First-principles data

Fe (Im-3m), interstitial C, ferromagnetic, most stable site, C next to 6 Fe / RPBE / Bader charge of C: -1.08 e / Bader volume of C: 8.1 Å³ / magnetic moment of C: 0.16 μB / change in total magnetic moment from the perfect crystal: -0.1 μB
prereaction complex for the ligand exchange SiBr₄(g) + AlCl₃(g) → SiBr₃Cl(g) + AlBrCl₂(g), calculated as a singlet / PW6B95-D3(BJ)//ωB97X-D3(BJ) (remark: not checked against measurements) / enthalpy at 298 K relative to the separated reactants: -38.5 kJ/mol
Sr-doped, O-deficient tetragonal ZrO₂ (P42/nmc) with Sr on 3.12% of cation sites and compensating vacancies on 1.56% of O sites, Zr₃₁SrO₆₃ SQS supercell, one configuration, matched to the polar phase's (001) plane at 0% biaxial strain, own lowest-energy orientation / LDA (remark: not checked against measurements) / shortest edge of the pseudocubic cell: 5.021 Å / middle edge of the pseudocubic cell: 5.039 Å / longest edge of the pseudocubic cell: 5.222 Å
SiOCH model surface of methylated a-SiO₂ (2.8 Si-CH₃/nm², 1.4 OH/nm²), reaction O-H* + HfCp(OMe)3 → O-Hf(C5H5)(OMe)2* + MeOH (HfCp(OMe)3 = (cyclopentadienyl)trimethoxohafnium), supercell area of 1.45 nm² / r2SCAN+rVV10 (remark: not checked against measurements; one patch of a glass that a learned potential made; the slab may have a lower form) / reaction energy (from the separated reactants to the adsorbed products): -1.36 eV / reaction energy (from the separated reactants to the separated products): -0.76 eV / desorption energy of the gaseous product: 0.60 eV